compound, space group, theory, volume per atom [Å3/atom]
ZnNi2O4, Fd-3m, DFT-PBEsol, 9.7
ordered CdSe₀.₇₅S₀.₂₅, P4̄3m, Stillinger-Weber (force field), 26.9